Simulation summary

crystal; symmetry; functional; result; lab value
rhombohedral GaSiS; R3̄m; r2SCAN+rVV10; enthalpy of formation -0.5 eV per atom; -
rhombohedral Bi₂Mn₂S₅; R3̄m; hybrid DFT (HSE06); computed band gap 1.2 eV; -
tetragonal NaInSe₂; I4̄2d; r2SCANh; enthalpy of formation -1.0 eV per atom; -
hexagonal MnRhGe; P6̄2m; DFT (r2SCAN); computed band gap 0.0 eV; -
trigonal CsLuMo₂O₈; P3̄m1; DFT (r2SCAN); computed band gap 4.5 eV; -
monoclinic KTiCl₃; C2/c; r2SCAN+U+rVV10; enthalpy of formation -2.0 eV per atom; -
Nb2OTe2; I4/mmm; r2SCAN+rVV10; average volume per atom 23 Å³/atom; -
tetragonal Cs₃AuSn₂; I4̄2m; DFT (r2SCAN); net magnetic moment μ 0.0 μB/atom; -
Sc6BeP2; P-62m; DFT (r2SCAN); enthalpy of formation -0.8 eV per atom; -
tetragonal Ni₃Si; I4/mmm; DFT (r2SCAN); net magnetic moment μ 0.0 μB/atom; -
rhombohedral SrPb₃; R3̄m; DFT (r2SCAN); "theoretical density 9.23 g/cm³; energy relative to competing phases 22 meV/atom; crystal binding energy relative to isolated atoms 2.99 eV per atom; density of states at the Fermi energy 0.44 per eV per atom"; -
tetragonal Nd₂InGe₂; P4/mbm; DFT (r2SCAN); "theoretical density 7.36 g/cm³; energy relative to competing phases -26 meV/atom; density of states at the Fermi energy 0.41 per eV per atom"; -
trigonal Zr₅Ti₂Mo₉Si₂; P3m1; DFT (PBE); average volume per atom 18 Å³/atom; -
orthorhombic ScNiZn; Cmcm; DFT (r2SCAN); average volume per atom 15 Å³/atom; -
tetragonal Rb₃Pd₄F₁₂; P4/mmm; DFT (PBEsol); "theoretical density 5.12 g/cm³; density of states at the Fermi energy 0.17 per eV per atom"; -
Zr2FeP2; C2/m; DFT (r2SCAN); enthalpy of formation -1.2 eV per atom; -
orthorhombic Mn₃CoPd₂As₃; Amm2; DFT (r2SCAN); net magnetic moment μ 1.2 μB/atom; -
Bi2CuCoO6; R3; r2SCAN+rVV10; "theoretical density 9.33 g/cm³; energy relative to competing phases 49 meV/atom; crystal binding energy relative to isolated atoms 4.29 eV per atom; density of states at the Fermi energy 0.06 per eV per atom"; -
monoclinic Gd₃Ni₃IrGa₂; C2/m; DFT (r2SCAN); "theoretical density 10.63 g/cm³; energy relative to competing phases 59 meV/atom; crystal binding energy relative to isolated atoms 4.88 eV per atom; density of states at the Fermi energy 0.58 per eV per atom"; -
rhombohedral LiSmSe₂; R3̄m; DFT (PBE); theoretical density 5.38 g/cm³; -
orthorhombic Bi₂Sn₂Se₂S₃; Pnma; r2SCAN+rVV10; enthalpy of formation -0.4 eV per atom; -
orthorhombic CeTl; Cmcm; DFT (r2SCAN); average volume per atom 30 Å³/atom; -
orthorhombic Cu₂ZnSiS₄; -; a fit to the RPA's screening (on r2SCAN's bands); screening parameter 1.31 Å⁻¹; -
orthorhombic Ag₃F₈; Cmce; DFT (r2SCAN); computed band gap 0.0 eV; -
cubic Ba₂ScUO₆; Fm3̄m; DFT (r2SCAN); "theoretical density 7.05 g/cm³; energy relative to competing phases -79 meV/atom; crystal binding energy relative to isolated atoms 6.64 eV per atom"; -
Co3InSe4; C2; DFT (r2SCAN); net magnetic moment μ 0.0 μB/atom; -
Bi2CuO4; I4cm; DFT (r2SCAN); "theoretical density 8.35 g/cm³; energy relative to competing phases 88 meV/atom; crystal binding energy relative to isolated atoms 3.91 eV per atom"; Bi2CuO4 (kusachiite, P4/ncc): density = 8.5 g/cm³
triclinic CoInF₆; P1̄; r2SCAN+U; "max. atomic moment 3.17 μ_B; magnetic polarization J 0.00 T; energy by which FM order is favored over the best competing order -4 meV per magnetic atom"; -
hexagonal Y₄Mg₅Al₃; P6̄m2; DFT (r2SCAN); average volume per atom 24 Å³/atom; -
hexagonal RbCdAs; P6̄m2; HSEsol; enthalpy of formation -0.4 eV per atom; -
hexagonal FeOs₂Be₃; P6₃/mmc; DFT (PBE); average volume per atom 10 Å³/atom; -
tetragonal V₂O₅; I4₁; DFT (r2SCAN); "theoretical density 1.85 g/cm³; energy relative to competing phases 56 meV/atom; crystal binding energy relative to isolated atoms 5.78 eV per atom"; V2O5 (Pmmn): density = 3.35 g/cm³ (298 K), cohesive energy = 5.56 eV per atom